Simulation summary

orthorhombic Cu5Sb [Cmmm] | r2SCAN | mean Bader charge on copper atoms 0.01 e | mean Bader charge on antimony atoms -0.06 e
hexagonal CdPbYb [P-62m] | r2SCAN | imaginary dielectric function ε2 (interband only) at 0.5 eV 39 | imaginary dielectric function ε2 (interband only) at 0.75 eV 35 | imaginary dielectric function ε2 (interband only) at 1 eV 20 | imaginary dielectric function ε2 (interband only) at 1.25 eV 19 | imaginary dielectric function ε2 (interband only) at 1.5 eV 34 | imaginary dielectric function ε2 (interband only) at 2 eV 32
monoclinic C10H6Br6HgN2 [C2/m] | r²SCAN+rVV10 | K0 14 GPa
monoclinic CeK3O8P2 [P21/m] | r²SCAN+U | elastic constant C44 14.0 GPa | elastic constant C55 30.4 GPa | elastic constant C66 23.9 GPa | elastic constant C15 2.6 GPa | elastic constant C25 4.3 GPa | elastic constant C35 2.6 GPa